Relaxed structures from a DFT study of the etch step (*Si)2(*SiH)Si(NH2) + H2O(g) + H2O(g) → (*Si)2Si(NH2)(OH) + *SiH2 + H2O(g) (H2O breaking the Si-Si dimer bond, with a second H2O as the proton's relay) on Si(100)-(2×1), with one NH2 and one H on each dimer, and every NH2 on the same side of the row

They can include metastable forms, forms that only their symmetry keeps from distorting, and reference structures, such as a clean host or a free molecule. Many lattices were held, and may come from another functional. Learned potentials proposed many of the starting structures, and made any amorphous part.

A slab (32 H, 4 N, 2 O and 56 Si atoms), relaxed in r2SCAN+rVV10 with the first 32 atoms held:
94
Lattice="10.8715 0 0 0 10.8715 0 0 0 27.5" pbc="T T F"
H 0.806 0.806 6.005
H 6.239 0.804 6
H 1.912 1.912 6.005
H 7.35 1.914 6
H 3.524 3.524 6.005
H 8.957 3.522 6
H 4.63 4.63 6.005
H 10.068 4.632 6
H 0.804 6.239 6
H 6.242 6.242 6.005
H 7.348 7.348 6.005
H 1.914 7.35 6
H 3.522 8.957 6
H 8.959 8.959 6.005
H 4.632 10.068 6
H 10.066 10.066 6.005
Si 0 0 6.928
Si 5.436 0 6.928
Si 2.718 2.718 6.928
Si 8.154 2.718 6.928
Si 0 5.436 6.928
Si 5.436 5.436 6.928
Si 2.718 8.154 6.928
Si 8.154 8.154 6.928
Si 4.077 1.359 8.287
Si 9.513 1.359 8.287
Si 1.359 4.077 8.287
Si 6.795 4.077 8.287
Si 4.077 6.795 8.287
Si 9.513 6.795 8.287
Si 1.359 9.513 8.287
Si 6.795 9.513 8.287
Si 8.126 0.023 9.639
Si 5.456 2.695 9.643
Si 10.853 2.74 9.641
Si 8.178 5.415 9.643
Si 2.695 5.454 9.641
Si 0.02 8.13 9.643
Si 5.412 8.181 9.639
Si 2.741 10.851 9.643
Si 1.366 1.365 10.921
Si 4.071 4.07 10.921
Si 6.796 6.804 10.913
Si 9.504 9.512 10.913
Si 6.791 1.356 11.079
Si 9.521 4.08 11.075
Si 1.356 6.787 11.075
Si 4.08 9.516 11.079
Si 5.439 5.437 12.217
Si 8.156 8.152 12.243
Si 0 10.869 12.217
Si 2.726 2.71 12.257
Si 8.162 2.716 12.46
Si 0.017 5.421 12.487
Si 2.72 8.146 12.46
Si 5.439 10.869 12.489
Si 9.596 1.292 13.705
Si 6.732 4.152 13.689
Si 4.146 6.713 13.705
Si 9.449 6.86 13.718
Si 6.87 9.439 13.741
Si 1.285 9.576 13.69
Si 4.016 1.421 13.751
Si 1.444 3.994 13.756
Si 2.208 0.473 14.923
Si 4.965 3.228 14.923
Si 7.641 5.943 14.913
Si 5.915 7.648 14.943
Si 10.364 8.668 14.914
Si 8.66 10.395 14.944
Si 0.512 2.177 14.973
Si 3.262 4.926 14.973
H 2.511 0.037 16.315
H 5.402 2.924 16.315
H 8.004 5.564 16.317
H 10.744 8.304 16.319
N 8.21 0.101 16.548
N 5.342 8.097 16.548
N 0.082 2.408 16.651
N 3.031 5.357 16.651
H 6.129 0.399 16.779
H 5.037 10.177 16.779
H 8.855 0.811 16.891
H 10.376 3.213 16.87
H 2.228 5.936 16.869
H 4.634 7.451 16.894
O 5.185 0.249 16.974
H 0.884 2.386 17.277
H 3.05 4.554 17.276
H 6.062 8.166 17.26
H 8.144 10.254 17.262
H 3.85 1.581 17.489
O 3.211 2.223 17.859
H 3.327 2.13 18.809

A slab (32 H, 4 N, 2 O and 56 Si atoms), relaxed in r2SCAN+rVV10 with the first 32 atoms held:
94
Lattice="10.8715 0 0 0 10.8715 0 0 0 27.5" pbc="T T F"
H 0.806 0.806 6.005
H 6.239 0.804 6
H 1.912 1.912 6.005
H 7.35 1.914 6
H 3.524 3.524 6.005
H 8.957 3.522 6
H 4.63 4.63 6.005
H 10.068 4.632 6
H 0.804 6.239 6
H 6.242 6.242 6.005
H 7.348 7.348 6.005
H 1.914 7.35 6
H 3.522 8.957 6
H 8.959 8.959 6.005
H 4.632 10.068 6
H 10.066 10.066 6.005
Si 0 0 6.928
Si 5.436 0 6.928
Si 2.718 2.718 6.928
Si 8.154 2.718 6.928
Si 0 5.436 6.928
Si 5.436 5.436 6.928
Si 2.718 8.154 6.928
Si 8.154 8.154 6.928
Si 4.077 1.359 8.287
Si 9.513 1.359 8.287
Si 1.359 4.077 8.287
Si 6.795 4.077 8.287
Si 4.077 6.795 8.287
Si 9.513 6.795 8.287
Si 1.359 9.513 8.287
Si 6.795 9.513 8.287
Si 8.13 0.021 9.639
Si 5.457 2.696 9.644
Si 10.851 2.741 9.64
Si 8.177 5.414 9.643
Si 2.694 5.457 9.641
Si 0.023 8.13 9.644
Si 5.413 8.18 9.638
Si 2.74 10.85 9.644
Si 1.358 1.362 10.921
Si 4.075 4.078 10.92
Si 6.793 6.801 10.912
Si 9.508 9.512 10.916
Si 6.797 1.355 11.077
Si 9.522 4.079 11.076
Si 1.359 6.788 11.079
Si 4.075 9.509 11.078
Si 2.71 2.726 12.244
Si 5.434 5.446 12.226
Si 8.157 8.147 12.236
Si 10.868 10.869 12.23
Si 8.167 2.712 12.464
Si 0.014 5.422 12.486
Si 2.728 8.137 12.473
Si 5.443 10.86 12.476
Si 9.589 1.287 13.728
Si 4.012 1.429 13.71
Si 6.739 4.155 13.683
Si 4.163 6.724 13.736
Si 9.445 6.857 13.718
Si 6.869 9.426 13.732
Si 1.286 9.569 13.696
Si 1.441 4.001 13.761
Si 2.209 0.483 14.908
Si 4.959 3.234 14.895
Si 7.645 5.934 14.923
Si 10.361 8.664 14.919
Si 0.511 2.185 14.979
Si 3.262 4.93 14.979
Si 5.947 7.656 14.993
Si 8.646 10.38 14.951
H 4.85 0.411 16.157
H 2.567 0.078 16.303
H 5.377 2.905 16.288
H 8.028 5.535 16.314
H 10.738 8.298 16.322
N 8.148 0.016 16.568
N 5.649 8.127 16.628
N 0.093 2.406 16.66
N 3.068 5.315 16.662
H 6.226 0.425 16.848
H 5.364 9.083 16.83
H 10.35 3.181 16.88
H 2.366 5.993 16.927
O 5.265 0.3 17.023
H 8.815 0.656 16.995
H 5.141 7.468 17.207
H 8.008 10.106 17.204
H 0.898 2.427 17.281
H 3.054 4.518 17.292
H 3.956 1.749 17.728
O 3.241 2.339 18.028
H 3.185 2.169 18.973

A slab (32 H, 4 N, 2 O and 56 Si atoms), relaxed in r2SCAN+rVV10 with the first 32 atoms held:
94
Lattice="10.8715 0 0 0 10.8715 0 0 0 27.5" pbc="T T F"
H 0.806 0.806 6.005
H 6.239 0.804 6
H 1.912 1.912 6.005
H 7.35 1.914 6
H 3.524 3.524 6.005
H 8.957 3.522 6
H 4.63 4.63 6.005
H 10.068 4.632 6
H 0.804 6.239 6
H 6.242 6.242 6.005
H 7.348 7.348 6.005
H 1.914 7.35 6
H 3.522 8.957 6
H 8.959 8.959 6.005
H 4.632 10.068 6
H 10.066 10.066 6.005
Si 0 0 6.928
Si 5.436 0 6.928
Si 2.718 2.718 6.928
Si 8.154 2.718 6.928
Si 0 5.436 6.928
Si 5.436 5.436 6.928
Si 2.718 8.154 6.928
Si 8.154 8.154 6.928
Si 4.077 1.359 8.287
Si 9.513 1.359 8.287
Si 1.359 4.077 8.287
Si 6.795 4.077 8.287
Si 4.077 6.795 8.287
Si 9.513 6.795 8.287
Si 1.359 9.513 8.287
Si 6.795 9.513 8.287
Si 8.128 0.024 9.639
Si 5.45 2.701 9.645
Si 10.849 2.742 9.642
Si 8.175 5.415 9.641
Si 2.696 5.457 9.644
Si 0.029 8.123 9.638
Si 5.412 8.178 9.642
Si 2.743 10.848 9.64
Si 1.365 1.362 10.912
Si 4.073 4.082 10.933
Si 6.793 6.795 10.917
Si 9.513 9.504 10.898
Si 6.787 1.361 11.073
Si 9.514 4.082 11.077
Si 1.365 6.791 11.084
Si 4.075 9.511 11.081
Si 5.436 5.446 12.247
Si 8.161 8.152 12.222
Si 0.011 10.852 12.203
Si 2.715 2.714 12.25
Si 8.15 2.72 12.462
Si 0.008 5.429 12.485
Si 2.731 8.14 12.485
Si 5.439 10.868 12.476
Si 9.595 1.276 13.665
Si 4.008 1.426 13.732
Si 6.726 4.15 13.723
Si 9.444 6.869 13.715
Si 6.886 9.446 13.707
Si 1.289 9.579 13.706
Si 1.44 4.007 13.753
Si 4.179 6.741 13.759
Si 2.205 0.495 14.93
Si 0.486 2.192 14.927
Si 4.933 3.224 14.941
Si 7.656 5.944 14.935
Si 10.362 8.669 14.925
Si 8.675 10.396 14.937
Si 3.241 4.951 14.977
Si 5.99 7.689 14.996
H 2.556 0.105 16.331
H 5.331 2.85 16.337
H 8.061 5.556 16.324
H 10.74 8.298 16.326
N 8.376 0.076 16.574
H 7.748 0.872 16.634
N 0.011 2.557 16.594
N 2.937 5.409 16.636
N 5.808 8.209 16.633
H 10.424 3.457 16.705
H 2.381 6.244 16.781
H 5.186 8.985 16.822
H 10.26 1.843 16.972
H 2.614 4.646 17.24
H 8.017 10.227 17.194
H 5.688 7.464 17.321
H 1.536 2.665 17.559
H 4.504 5.566 17.572
O 2.443 2.873 17.901
H 5.821 4.866 17.978
O 5.343 5.694 18.079
H 2.454 2.597 18.821

A slab (32 H, 4 N, 2 O and 56 Si atoms), relaxed in r2SCAN+rVV10 with the first 32 atoms held:
94
Lattice="10.8715 0 0 0 10.8715 0 0 0 27.5" pbc="T T F"
H 0.806 0.806 6.005
H 6.239 0.804 6
H 1.912 1.912 6.005
H 7.35 1.914 6
H 3.524 3.524 6.005
H 8.957 3.522 6
H 4.63 4.63 6.005
H 10.068 4.632 6
H 0.804 6.239 6
H 6.242 6.242 6.005
H 7.348 7.348 6.005
H 1.914 7.35 6
H 3.522 8.957 6
H 8.959 8.959 6.005
H 4.632 10.068 6
H 10.066 10.066 6.005
Si 0 0 6.928
Si 5.436 0 6.928
Si 2.718 2.718 6.928
Si 8.154 2.718 6.928
Si 0 5.436 6.928
Si 5.436 5.436 6.928
Si 2.718 8.154 6.928
Si 8.154 8.154 6.928
Si 4.077 1.359 8.287
Si 9.513 1.359 8.287
Si 1.359 4.077 8.287
Si 6.795 4.077 8.287
Si 4.077 6.795 8.287
Si 9.513 6.795 8.287
Si 1.359 9.513 8.287
Si 6.795 9.513 8.287
Si 8.131 0.024 9.641
Si 5.457 2.699 9.643
Si 10.848 2.741 9.641
Si 8.175 5.412 9.641
Si 2.695 5.459 9.643
Si 0.026 8.13 9.64
Si 5.412 8.177 9.641
Si 2.74 10.847 9.641
Si 1.358 1.357 10.914
Si 4.078 4.082 10.921
Si 6.793 6.794 10.914
Si 9.517 9.513 10.911
Si 6.794 1.361 11.077
Si 9.511 4.076 11.078
Si 1.363 6.797 11.081
Si 4.073 9.509 11.079
Si 2.723 2.711 12.227
Si 5.434 5.445 12.243
Si 8.162 8.148 12.221
Si 0.002 10.868 12.233
Si 8.161 2.71 12.477
Si 0.005 5.43 12.473
Si 2.726 8.146 12.488
Si 5.44 10.864 12.469
Si 9.601 1.29 13.726
Si 4.004 1.419 13.715
Si 1.44 4.001 13.712
Si 6.726 4.148 13.714
Si 9.448 6.867 13.714
Si 6.888 9.445 13.699
Si 1.288 9.583 13.722
Si 4.17 6.737 13.755
Si 2.207 0.505 14.937
Si 4.932 3.214 14.918
Si 3.231 4.927 14.943
Si 7.649 5.945 14.924
Si 10.357 8.665 14.931
Si 0.518 2.233 14.967
Si 5.98 7.691 14.982
Si 8.661 10.387 14.959
H 2.592 0.133 16.335
H 5.304 2.851 16.324
H 8.033 5.557 16.323
H 10.735 8.281 16.328
N 0.225 2.736 16.6
N 2.923 5.357 16.619
N 5.779 8.223 16.62
N 8.317 10.863 16.597
H 7.865 0.89 16.72
H 10.628 3.62 16.751
H 2.347 6.181 16.764
H 5.206 9.042 16.78
H 2.579 4.606 17.218
H 7.831 10.168 17.156
H 10.751 2.046 17.255
H 5.598 7.51 17.324
H 4.492 5.537 17.454
H 5.98 5.081 17.569
O 5.292 5.557 18.05
H 4.244 4.209 18.937
O 3.504 3.577 18.978
H 3.442 3.31 19.898

A slab (30 H, 4 N, 1 O and 56 Si atoms), relaxed in r2SCAN+rVV10 with the first 32 atoms held:
91
Lattice="10.8715 0 0 0 10.8715 0 0 0 27.5" pbc="T T F"
H 0.806 0.806 6.005
H 6.239 0.804 6
H 1.912 1.912 6.005
H 7.35 1.914 6
H 3.524 3.524 6.005
H 8.957 3.522 6
H 4.63 4.63 6.005
H 10.068 4.632 6
H 0.804 6.239 6
H 6.242 6.242 6.005
H 7.348 7.348 6.005
H 1.914 7.35 6
H 3.522 8.957 6
H 8.959 8.959 6.005
H 4.632 10.068 6
H 10.066 10.066 6.005
Si 0 0 6.928
Si 5.436 0 6.928
Si 2.718 2.718 6.928
Si 8.154 2.718 6.928
Si 0 5.436 6.928
Si 5.436 5.436 6.928
Si 2.718 8.154 6.928
Si 8.154 8.154 6.928
Si 4.077 1.359 8.287
Si 9.513 1.359 8.287
Si 1.359 4.077 8.287
Si 6.795 4.077 8.287
Si 4.077 6.795 8.287
Si 9.513 6.795 8.287
Si 1.359 9.513 8.287
Si 6.795 9.513 8.287
Si 8.128 0.026 9.641
Si 5.46 2.696 9.644
Si 10.87 2.734 9.642
Si 8.159 5.421 9.641
Si 2.694 5.46 9.644
Si 0.02 8.133 9.64
Si 5.422 8.153 9.643
Si 2.736 10.862 9.637
Si 4.081 4.082 10.921
Si 9.511 9.516 10.914
Si 1.39 1.379 10.952
Si 9.514 4.078 11.034
Si 6.77 6.763 10.964
Si 4.073 9.505 11.031
Si 6.793 1.36 11.081
Si 1.356 6.798 11.076
Si 0.005 0.009 12.228
Si 8.144 8.156 12.229
Si 2.766 2.747 12.289
Si 5.393 5.401 12.313
Si 8.185 2.735 12.442
Si 10.847 5.428 12.445
Si 2.727 8.172 12.445
Si 5.42 10.834 12.435
Si 9.599 1.307 13.709
Si 4.026 1.378 13.729
Si 1.402 4.02 13.709
Si 6.763 4.123 13.741
Si 4.129 6.78 13.743
Si 9.428 6.866 13.708
Si 6.872 9.455 13.713
Si 1.289 9.585 13.702
Si 2.197 0.498 14.931
Si 7.645 5.946 14.943
Si 10.341 8.689 14.894
Si 8.67 10.401 14.94
Si 0.507 2.236 14.969
Si 5.678 2.463 15.001
Si 5.959 7.68 14.967
H 6.727 1.396 15.054
Si 2.725 5.422 15.054
H 0.651 6.351 15.772
O 3.813 4.631 16.027
N 1.594 6.193 16.103
H 2.564 0.115 16.332
H 8.036 5.598 16.346
H 10.663 8.363 16.32
H 5.384 2.728 16.432
N 0.208 2.73 16.601
N 5.708 8.171 16.621
N 8.458 10.82 16.621
H 3.412 4.054 16.688
H 1.882 6.983 16.667
H 7.816 0.713 16.801
H 0.059 3.709 16.803
H 5.195 9.03 16.776
H 10.506 2.138 17.188
H 8.215 10.045 17.229
H 5.39 7.462 17.27

A slab (30 H, 4 N, 1 O and 56 Si atoms), relaxed in r2SCAN+rVV10 with the first 32 atoms held:
91
Lattice="10.8715 0 0 0 10.8715 0 0 0 27.5" pbc="T T F"
H 0.806 0.806 6.005
H 6.239 0.804 6
H 1.912 1.912 6.005
H 7.35 1.914 6
H 3.524 3.524 6.005
H 8.957 3.522 6
H 4.63 4.63 6.005
H 10.068 4.632 6
H 0.804 6.239 6
H 6.242 6.242 6.005
H 7.348 7.348 6.005
H 1.914 7.35 6
H 3.522 8.957 6
H 8.959 8.959 6.005
H 4.632 10.068 6
H 10.066 10.066 6.005
Si 0 0 6.928
Si 5.436 0 6.928
Si 2.718 2.718 6.928
Si 8.154 2.718 6.928
Si 0 5.436 6.928
Si 5.436 5.436 6.928
Si 2.718 8.154 6.928
Si 8.154 8.154 6.928
Si 4.077 1.359 8.287
Si 9.513 1.359 8.287
Si 1.359 4.077 8.287
Si 6.795 4.077 8.287
Si 4.077 6.795 8.287
Si 9.513 6.795 8.287
Si 1.359 9.513 8.287
Si 6.795 9.513 8.287
Si 8.128 0.026 9.641
Si 0.001 2.732 9.643
Si 5.455 2.698 9.645
Si 8.16 5.421 9.638
Si 2.693 5.46 9.646
Si 0.022 8.131 9.637
Si 5.421 8.155 9.643
Si 2.737 10.862 9.639
Si 4.073 4.078 10.928
Si 9.512 9.512 10.908
Si 1.396 1.382 10.958
Si 9.516 4.082 11.028
Si 6.773 6.766 10.959
Si 4.073 9.504 11.036
Si 6.791 1.362 11.079
Si 1.355 6.799 11.078
Si 0.01 -0.001 12.219
Si 8.149 8.152 12.229
Si 2.755 2.757 12.313
Si 5.402 5.398 12.304
Si 8.185 2.74 12.433
Si 10.84 5.433 12.443
Si 5.418 10.84 12.437
Si 2.727 8.169 12.452
Si 9.592 1.294 13.682
Si 4.031 1.382 13.74
Si 1.371 4.034 13.726
Si 6.773 4.131 13.739
Si 4.143 6.768 13.737
Si 9.432 6.868 13.713
Si 6.877 9.458 13.704
Si 1.293 9.591 13.708
Si 2.195 0.516 14.933
Si 10.346 8.68 14.901
Si 8.675 10.398 14.936
H 6.763 1.415 15.029
Si 0.465 2.227 14.952
Si 5.694 2.465 14.997
Si 2.734 5.413 15.046
Si 7.648 5.955 14.951
Si 5.96 7.693 14.963
O 3.522 4.258 15.952
H 1.949 7.474 15.967
N 1.934 6.478 16.137
H 2.545 0.126 16.337
H 10.667 8.355 16.327
H 5.454 2.737 16.439
H 8.027 5.602 16.354
N 10.752 2.662 16.528
H 1.056 6.218 16.566
N 5.675 8.238 16.595
N 8.465 10.853 16.612
H 4.036 4.588 16.697
H 5.262 9.157 16.696
H 7.764 0.696 16.778
H 10.172 1.957 16.976
H 0.551 3.029 17.192
H 5.227 7.602 17.243
H 8.293 10.081 17.247

A slab (30 H, 4 N, 1 O and 56 Si atoms), relaxed in r2SCAN+rVV10 with the first 32 atoms held:
91
Lattice="10.8715 0 0 0 10.8715 0 0 0 27.5" pbc="T T F"
H 0.806 0.806 6.005
H 6.239 0.804 6
H 1.912 1.912 6.005
H 7.35 1.914 6
H 3.524 3.524 6.005
H 8.957 3.522 6
H 4.63 4.63 6.005
H 10.068 4.632 6
H 0.804 6.239 6
H 6.242 6.242 6.005
H 7.348 7.348 6.005
H 1.914 7.35 6
H 3.522 8.957 6
H 8.959 8.959 6.005
H 4.632 10.068 6
H 10.066 10.066 6.005
Si 0 0 6.928
Si 5.436 0 6.928
Si 2.718 2.718 6.928
Si 8.154 2.718 6.928
Si 0 5.436 6.928
Si 5.436 5.436 6.928
Si 2.718 8.154 6.928
Si 8.154 8.154 6.928
Si 4.077 1.359 8.287
Si 9.513 1.359 8.287
Si 1.359 4.077 8.287
Si 6.795 4.077 8.287
Si 4.077 6.795 8.287
Si 9.513 6.795 8.287
Si 1.359 9.513 8.287
Si 6.795 9.513 8.287
Si 8.132 0.022 9.639
Si 5.457 2.696 9.643
Si 10.869 2.735 9.641
Si 8.16 5.424 9.642
Si 2.691 5.462 9.645
Si 0.022 8.13 9.642
Si 5.42 8.156 9.641
Si 2.735 10.863 9.64
Si 4.075 4.08 10.919
Si 9.511 9.511 10.916
Si 1.386 1.381 10.952
Si 9.527 4.091 11.034
Si 6.771 6.772 10.961
Si 4.066 9.497 11.035
Si 6.794 1.357 11.072
Si 1.356 6.796 11.084
Si 0.011 0.001 12.226
Si 8.145 8.155 12.239
Si 2.752 2.756 12.292
Si 5.393 5.405 12.299
Si 8.194 2.733 12.421
Si 5.426 10.825 12.425
Si 10.854 5.432 12.466
Si 2.726 8.165 12.461
Si 9.592 1.299 13.689
Si 4.016 1.362 13.699
Si 1.404 4.021 13.742
Si 6.786 4.138 13.707
Si 4.136 6.761 13.75
Si 9.435 6.874 13.721
Si 6.869 9.456 13.723
Si 1.287 9.583 13.713
Si 2.196 0.507 14.929
Si 5.649 2.498 14.94
Si 7.651 5.948 14.947
Si 10.343 8.687 14.911
Si 8.676 10.402 14.937
Si 0.47 2.228 14.959
Si 5.956 7.677 14.971
Si 2.685 5.471 15.091
H 6.673 1.465 15.269
N 1.537 6.561 15.759
H 4.126 4.093 16.235
H 0.696 6.18 16.175
H 2.576 0.127 16.328
H 5.207 2.93 16.306
H 8.024 5.575 16.347
H 1.863 7.344 16.31
O 3.431 4.749 16.38
H 10.602 8.427 16.36
N 10.773 2.697 16.528
N 5.677 8.165 16.618
N 8.487 10.853 16.617
H 7.794 0.693 16.817
H 5.232 9.061 16.772
H 10.211 2.005 17.013
H 0.567 3.118 17.164
H 5.292 7.478 17.255
H 8.348 10.077 17.255

A slab (30 H, 4 N, 1 O and 56 Si atoms), relaxed in r2SCAN+rVV10 with the first 32 atoms held:
91
Lattice="10.8715 0 0 0 10.8715 0 0 0 27.5" pbc="T T F"
H 0.806 0.806 6.005
H 6.239 0.804 6
H 1.912 1.912 6.005
H 7.35 1.914 6
H 3.524 3.524 6.005
H 8.957 3.522 6
H 4.63 4.63 6.005
H 10.068 4.632 6
H 0.804 6.239 6
H 6.242 6.242 6.005
H 7.348 7.348 6.005
H 1.914 7.35 6
H 3.522 8.957 6
H 8.959 8.959 6.005
H 4.632 10.068 6
H 10.066 10.066 6.005
Si 0 0 6.928
Si 5.436 0 6.928
Si 2.718 2.718 6.928
Si 8.154 2.718 6.928
Si 0 5.436 6.928
Si 5.436 5.436 6.928
Si 2.718 8.154 6.928
Si 8.154 8.154 6.928
Si 4.077 1.359 8.287
Si 9.513 1.359 8.287
Si 1.359 4.077 8.287
Si 6.795 4.077 8.287
Si 4.077 6.795 8.287
Si 9.513 6.795 8.287
Si 1.359 9.513 8.287
Si 6.795 9.513 8.287
Si 8.132 0.021 9.639
Si 5.457 2.696 9.643
Si 10.869 2.736 9.64
Si 8.16 5.423 9.642
Si 2.692 5.461 9.645
Si 0.022 8.129 9.642
Si 5.42 8.156 9.641
Si 2.735 10.863 9.639
Si 4.074 4.079 10.921
Si 9.51 9.51 10.915
Si 1.386 1.382 10.952
Si 9.528 4.091 11.034
Si 6.771 6.772 10.96
Si 4.066 9.497 11.034
Si 6.795 1.357 11.072
Si 1.356 6.796 11.084
Si 0.01 0 12.222
Si 8.145 8.153 12.239
Si 2.751 2.757 12.297
Si 5.394 5.403 12.299
Si 8.194 2.733 12.42
Si 5.426 10.825 12.425
Si 10.856 5.431 12.466
Si 2.726 8.164 12.46
Si 9.592 1.297 13.685
Si 4.016 1.36 13.701
Si 1.403 4.024 13.749
Si 6.786 4.136 13.706
Si 4.137 6.761 13.749
Si 9.436 6.872 13.72
Si 6.869 9.456 13.721
Si 1.285 9.582 13.711
Si 2.194 0.505 14.929
Si 5.651 2.495 14.939
Si 7.652 5.946 14.947
Si 10.34 8.689 14.908
Si 8.674 10.403 14.934
Si 0.468 2.225 14.958
Si 5.958 7.676 14.971
Si 2.687 5.474 15.095
H 6.674 1.46 15.261
N 1.555 6.578 15.766
H 4.099 4.06 16.227
H 0.729 6.217 16.227
H 2.572 0.123 16.328
H 5.218 2.929 16.306
H 8.025 5.575 16.347
H 1.889 7.397 16.257
O 3.428 4.739 16.38
H 10.603 8.429 16.357
N 10.763 2.681 16.528
N 5.68 8.164 16.619
N 8.483 10.853 16.615
H 7.796 0.702 16.811
H 5.228 9.056 16.773
H 10.207 1.979 17.007
H 0.549 3.106 17.17
H 5.303 7.474 17.257
H 8.327 10.079 17.251

A slab (30 H, 4 N, 1 O and 56 Si atoms), relaxed in r2SCAN+rVV10 with the first 32 atoms held:
91
Lattice="10.8715 0 0 0 10.8715 0 0 0 27.5" pbc="T T F"
H 0.806 0.806 6.005
H 6.239 0.804 6
H 1.912 1.912 6.005
H 7.35 1.914 6
H 3.524 3.524 6.005
H 8.957 3.522 6
H 4.63 4.63 6.005
H 10.068 4.632 6
H 0.804 6.239 6
H 6.242 6.242 6.005
H 7.348 7.348 6.005
H 1.914 7.35 6
H 3.522 8.957 6
H 8.959 8.959 6.005
H 4.632 10.068 6
H 10.066 10.066 6.005
Si 0 0 6.928
Si 5.436 0 6.928
Si 2.718 2.718 6.928
Si 8.154 2.718 6.928
Si 0 5.436 6.928
Si 5.436 5.436 6.928
Si 2.718 8.154 6.928
Si 8.154 8.154 6.928
Si 4.077 1.359 8.287
Si 9.513 1.359 8.287
Si 1.359 4.077 8.287
Si 6.795 4.077 8.287
Si 4.077 6.795 8.287
Si 9.513 6.795 8.287
Si 1.359 9.513 8.287
Si 6.795 9.513 8.287
Si 8.132 0.022 9.639
Si 5.457 2.696 9.642
Si 10.869 2.735 9.641
Si 8.16 5.424 9.642
Si 2.691 5.462 9.645
Si 0.022 8.13 9.643
Si 5.42 8.156 9.641
Si 2.735 10.863 9.64
Si 4.076 4.081 10.919
Si 9.511 9.512 10.916
Si 1.386 1.381 10.952
Si 9.526 4.091 11.034
Si 6.771 6.772 10.962
Si 4.066 9.497 11.035
Si 6.794 1.357 11.072
Si 1.355 6.797 11.085
Si 0.01 0.001 12.227
Si 8.145 8.155 12.239
Si 2.753 2.756 12.292
Si 5.391 5.406 12.3
Si 8.193 2.733 12.421
Si 5.426 10.824 12.424
Si 10.854 5.431 12.465
Si 2.725 8.165 12.461
Si 9.591 1.299 13.69
Si 4.016 1.362 13.699
Si 1.404 4.021 13.74
Si 6.785 4.137 13.706
Si 9.435 6.874 13.72
Si 6.87 9.457 13.722
Si 1.287 9.584 13.715
Si 4.135 6.763 13.752
Si 2.196 0.508 14.929
Si 5.649 2.497 14.94
Si 7.651 5.947 14.946
Si 10.343 8.687 14.912
Si 8.676 10.401 14.937
Si 0.47 2.229 14.959
Si 5.958 7.677 14.971
Si 2.685 5.469 15.092
H 6.673 1.465 15.271
N 1.533 6.553 15.764
H 4.136 4.098 16.233
H 0.689 6.169 16.17
H 2.576 0.128 16.329
H 5.206 2.93 16.304
H 8.024 5.574 16.346
H 1.858 7.327 16.33
O 3.434 4.747 16.379
H 10.601 8.427 16.361
N 10.781 2.705 16.529
N 5.684 8.164 16.62
N 8.486 10.853 16.617
H 7.802 0.703 16.813
H 5.234 9.058 16.775
H 10.222 2.017 17.022
H 0.58 3.128 17.158
H 5.306 7.475 17.258
H 8.332 10.079 17.254

A slab (30 H, 4 N, 1 O and 56 Si atoms), relaxed in r2SCAN+rVV10 with the first 32 atoms held:
91
Lattice="10.8715 0 0 0 10.8715 0 0 0 27.5" pbc="T T F"
H 0.806 0.806 6.006
H 6.239 0.804 6
H 1.912 1.912 6.006
H 7.35 1.914 6
H 3.524 3.524 6.006
H 8.957 3.522 6
H 4.63 4.63 6.006
H 10.068 4.632 6
H 0.804 6.239 6
H 6.242 6.242 6.006
H 7.348 7.348 6.006
H 1.914 7.35 6
H 3.522 8.957 6
H 8.959 8.959 6.006
H 4.632 10.068 6
H 10.066 10.066 6.006
Si 0 0 6.928
Si 5.436 0 6.928
Si 2.718 2.718 6.928
Si 8.154 2.718 6.928
Si 0 5.436 6.928
Si 5.436 5.436 6.928
Si 2.718 8.154 6.928
Si 8.154 8.154 6.928
Si 4.077 1.359 8.287
Si 9.513 1.359 8.287
Si 1.359 4.077 8.287
Si 6.795 4.077 8.287
Si 4.077 6.795 8.287
Si 9.513 6.795 8.287
Si 1.359 9.513 8.287
Si 6.795 9.513 8.287
Si 8.128 0.026 9.642
Si -0.001 2.733 9.643
Si 5.456 2.697 9.645
Si 8.161 5.422 9.642
Si 2.693 5.46 9.646
Si 0.02 8.131 9.638
Si 5.424 8.153 9.644
Si 2.737 10.863 9.637
Si 4.077 4.081 10.926
Si 9.509 9.51 10.911
Si 1.393 1.38 10.953
Si 9.519 4.082 11.035
Si 6.772 6.763 10.967
Si 4.076 9.508 11.03
Si 6.791 1.362 11.081
Si 1.354 6.8 11.078
Si 8.146 8.154 12.235
Si 0.011 10.869 12.217
Si 2.762 2.748 12.3
Si 5.395 5.399 12.314
Si 8.182 2.74 12.435
Si 2.724 8.181 12.441
Si 5.421 10.835 12.439
Si 10.85 5.432 12.453
Si 9.591 1.29 13.676
Si 4.026 1.377 13.737
Si 1.397 4.021 13.725
Si 6.768 4.124 13.745
Si 4.127 6.79 13.729
Si 9.431 6.866 13.717
Si 6.872 9.454 13.719
Si 1.293 9.591 13.708
Si 2.187 0.517 14.937
Si 0.452 2.237 14.949
Si 10.353 8.683 14.902
Si 8.678 10.398 14.939
H 6.737 1.383 15.029
Si 5.691 2.456 14.999
Si 2.749 5.42 15.046
Si 7.645 5.947 14.951
Si 5.956 7.678 14.966
H 0.668 6.177 15.947
O 3.901 4.628 15.95
N 1.659 6.178 16.147
H 2.551 0.124 16.339
H 10.681 8.359 16.327
H 5.418 2.694 16.44
H 8.025 5.602 16.355
N 10.711 2.733 16.488
H 1.91 7.036 16.62
N 5.687 8.163 16.618
N 8.478 10.855 16.616
H 3.563 4.077 16.665
H 7.782 0.702 16.783
H 5.172 9.021 16.774
H 10.19 2.048 17.024
H 0.375 3.348 17.085
H 8.299 10.083 17.249
H 5.369 7.452 17.265
